Calculations on GdTa₂B₆ [P6₃/mmc, No. 194] with r²SCAN yield a V/N of 10.5 Å³/atom.
Calculations on W2OsB2 [P4/mbm] with r²SCAN yield a V/N of 11.2 Å³/atom.
With r²SCAN, we obtain for NiPdF₄ [P2₁/c, No. 14] a V/N of 12.4 Å³/atom.
With r²SCAN+rVV10, we obtain for Sr₃CaSiI₄ [C2/m, No. 12] a V/N of 39.3 Å³/atom.